At the r2SCAN meta-GGA level, AlCo3 (Fm-3m) shows a saturation magnetization of 1.26 T and an electron spin polarisation at ε_F of -58 %.
At the r2SCAN meta-GGA level, IrO6Sc2 (P4_2/mnm) shows an elastic shear modulus of 77.3 GPa, a Young's modulus (Y) of 205 GPa, a Poisson's ratio σ of 0.32, a density ρ of 5.98 g/cm3, a bulk modulus of 193 GPa and a universal anisotropy factor A_U of 2.7.
According to r2SCAN meta-GGA, LaCe3O4Se3 (Amm2) has a saturation magnetization of 0.050 T and an electron spin polarisation at ε_F of 58 %.
According to r2SCAN meta-GGA, HfPd6Ta (P6_3/mmc) has a magnitude of e²qQ/h at the Ta site of 1570 MHz and a highest-frequency Ta NQR line of 336 MHz.
According to r2SCAN meta-GGA, CMn2Sc2Sn2 (C2/m) has an average QTAIM atomic volume of Sc of 11.4 Å³, an average QTAIM atomic volume of Mn of 14.2 Å³, an average QTAIM atomic volume of Sn of 29.5 Å³ and an average QTAIM atomic volume of C of 14.6 Å³.
At the r2SCAN meta-GGA level, TiRhCuZn (I-4m2) shows a plasma frequency of 1.97 eV, an rms Fermi velocity ⟨v_F²⟩^(1/2) of 2.65 ×10⁵ m/s, an electrical resistivity times electron MFP of 41.1 ×10⁻¹⁶ Ω m², a smallest intraband plasma frequency of 1.22 eV, an ω_p,max of 2.25 eV and an electrical resistivity times electron mean free path (ρ·λ) for transport along the best axis of 34.8 ×10⁻¹⁶ Ω m².
According to r2SCAN meta-GGA, AgAs2Y (Pnma) has a reflectance trough wavelength of 400 nm and a R at the reflectance dip of 43 %.
At the r2SCAN+U level, AlCo2F8Na (P2/m) shows a mean atomic volume of 11.5 Å3/atom.
At the r2SCAN meta-GGA level, B3V (C2/m) shows an ε′(633 nm) of 6.3 and an imaginary part of the dielectric function at 633 nm of 26.
According to r2SCAN meta-GGA, B9LiO15Sr (R3c) has an energy above the convex hull of 1 meV per atom, an energy of cohesion of 6.60 eV atom⁻¹ and a density ρ of 2.50 g/cm3.
According to r2SCAN meta-GGA, Sc3NbNi8 (R3m) has an imaginary part of the interband dielectric function at 3 eV of 15 and an imaginary part of the interband dielectric function at 5 eV of 7.5.
At the r2SCAN meta-GGA level, Au2In8Ir3 (Cmmm) shows an ε′(633 nm) of -3.2 and an imaginary part of the dielectric function at 633 nm of 15.
According to r2SCAN meta-GGA, PSi2Ti5 (I4/mcm) has a plasma frequency of 2.61 eV, an rms Fermi velocity ⟨v_F²⟩^(1/2) of 2.23 ×10⁵ m/s, an electrical resistivity times electron MFP of 17.6 ×10⁻¹⁶ Ω m², a smallest intraband plasma frequency of 2.40 eV, an ω_p,max of 2.70 eV and an electrical resistivity times electron mean free path (ρ·λ) for transport along the best axis of 17.1 ×10⁻¹⁶ Ω m².
According to r2SCAN+rVV10, C10H18AgN3O6 (P-1) has a stiffness matrix element C44 of 6.6 GPa, a stiffness matrix element C55 of 6.2 GPa, a stiffness matrix element C66 of 9.4 GPa, a stiffness matrix element C14 of 1.2 GPa, a stiffness matrix element C15 of 1.6 GPa and a stiffness matrix element C16 of 1.1 GPa.
According to r2SCAN meta-GGA, NbTa5W4 (P4/mmm) (remark: metallic, and in good metals electrons carry most of the heat) has a K/μ of 3.86, a longitudinal acoustic velocity of 4.35 km/s, a shear wave velocity of 1.91 km/s, a Debye velocity of 2.16 km/s, a Debye characteristic temperature of 250 K and a theoretical minimum κ_L of 0.69 W/mK.
At the r2SCAN+rVV10 level, Ag2Cs2HfS4 (C222) shows a formation energy per atom of -1.23 eV atom⁻¹.
At the r2SCAN meta-GGA level, Ba2CuPd3Sb4 (P-4m2) shows an average QTAIM atomic volume of Ba of 26.0 Å³, an average QTAIM atomic volume of Pd of 22.3 Å³, an average QTAIM atomic volume of Cu of 16.9 Å³ and an average QTAIM atomic volume of Sb of 27.0 Å³.
At the r2SCAN+rVV10 level, CsLaMgI6 (P312) shows a shortest Mg–I distance of 2.94 Å, a shortest La–I distance of 3.17 Å and a shortest Cs–I distance of 3.76 Å.
According to r2SCAN meta-GGA, HfZn5 (Cmmm) has an average Hf Bader charge of 1.35 e and an average Zn Bader charge of -0.27 e.
According to r2SCAN meta-GGA, Co2FeGa (P4/mmm) has a stiffness matrix element C11 of 360 GPa, a stiffness matrix element C12 of 81.9 GPa, a stiffness matrix element C13 of 159 GPa, a stiffness matrix element C33 of 258 GPa, a stiffness matrix element C44 of 151 GPa and a stiffness matrix element C66 of 64.0 GPa.
At the r2SCAN+rVV10 level, GeLa6P2Te3 (C2/m) shows an ε′(633 nm) of 6.4 and an imaginary part of the dielectric function at 633 nm of 3.9.
At the r2SCAN+rVV10 level, HgMg3Te4 (P-43m) shows a K/μ of 3.04, a longitudinal acoustic velocity of 3.43 km/s, a shear wave velocity of 1.64 km/s, a Debye velocity of 1.85 km/s, a Debye characteristic temperature of 170 K and a theoretical minimum κ_L of 0.36 W/mK.
According to r2SCAN meta-GGA, Bi2Ni4Sb2Ti3 (I-42m) has a splitting of the top two valence bands of 0.22 eV.
According to r2SCAN meta-GGA, Ca6FeN5 (P6_3/mcm) has a separation of the two highest valence bands in the VBM spin channel of 0.04 eV.
According to r2SCAN meta-GGA, AsSeZr (Immm) has a lightness in the CIE L*a*b* color space of 72, a CIELAB a* of 0.00, a CIE b* of 3 and a chroma C* of 3.
At the r2SCAN+U+rVV10 level, Cl12Cs4Mn3Sn (Im-3m) shows a CBM effective mass of 0.77 m0.
At the r2SCAN meta-GGA level, Na3Cd2PaS6 (C2/m) shows an energy above the convex hull of 17 meV per atom, an energy of cohesion of 3.84 eV atom⁻¹, a density ρ of 4.55 g/cm3 and a ΔH_f (incl. SOC) of -1.391 eV atom⁻¹.
At the r2SCAN meta-GGA level, Y2GaSnGe (Pmmn) shows a Sn-site V_zz of -20.1 ×10²¹ V/m², an EFG asymmetry parameter η at the Sn site of 0.74, a Ge-site V_zz of -10.5 ×10²¹ V/m², an EFG asymmetry parameter η at the Ge site of 0.75, a magnitude of e²qQ/h at the Ge site of 50.0 MHz and a highest-frequency Ge NQR line of 7.94 MHz.
At the r2SCAN meta-GGA level, Au8Zn3 (C2/m) shows a plasma frequency of 7.33 eV, an rms Fermi velocity ⟨v_F²⟩^(1/2) of 12.0 ×10⁵ m/s, an electrical resistivity times electron MFP of 11.3 ×10⁻¹⁶ Ω m², a smallest intraband plasma frequency of 6.94 eV, an ω_p,max of 7.96 eV and an electrical resistivity times electron mean free path (ρ·λ) for transport along the best axis of 9.75 ×10⁻¹⁶ Ω m².
At the r2SCAN + spin-orbit coupling level, HO6P2Rb (C2/c) shows a valence-band spin splitting of 0.00 meV, a spin-splitting coefficient α_VB of 0.00 eV Å, a spin splitting of the conduction band of 0.00 meV and a conduction-band spin-splitting constant α of 0.00 eV Å.
According to r2SCAN meta-GGA, P2S3Sc6Zn (C2/m) has an imaginary part of the interband dielectric function at 0.5 eV of 52, an imaginary part of the interband dielectric function at 0.75 eV of 32, an imaginary part of the interband dielectric function at 1 eV of 27, an imaginary part of the interband dielectric function at 1.25 eV of 20, an imaginary part of the interband dielectric function at 1.5 eV of 14 and an imaginary part of the interband dielectric function at 2 eV of 8.3.
According to r2SCAN meta-GGA, LaMg9Ni3 (C2/m) has an unscreened Drude plasma frequency ħω_p of 3.41 eV, a lowest principal unscreened plasma frequency of 3.08 eV, a lowest plasmon energy of 11.62 eV, a Q_LSP (−ε′/ε″) at 633 nm of 0.32, a fraction of incident sunlight absorbed by an opaque specimen of 32 % and a light transmittance τ_v of a 10 nm layer of 22 %.